amorphous InGaZnO4, O atom (of a hydroxyl; neighbours In at 2.12 Å (which has 6 O), In at 2.13 Å (6 O); H at 0.963 Å; 0.96 Å from the defect) at interstitial H (charge +1; as a hydroxyl; nearest metals In at 2.6 Å, In at 2.7 Å, Ga at 3.0 Å, Ga at 3.0 Å and Zn at 3.4 Å), 1 eV broadening, energy scale calibrated to ZnO's measured peak by LAK with a full core hole on r2SCAN geometries (remark: such values missed their lab check; a learned potential made the glass) -> onset of the O K-edge absorption (where the cross-section reaches 0.25 Mb) 532.83 eV, centroid of the O K-edge absorption (over 528 to 548 eV) 539.49 eV, peak energy of the O K-edge absorption (1st of 3 peaks) 534.5 eV, peak energy of the O K-edge absorption (2nd of 3 peaks) 539.4 eV, peak energy of the O K-edge absorption (3rd of 3 peaks) 545.2 eV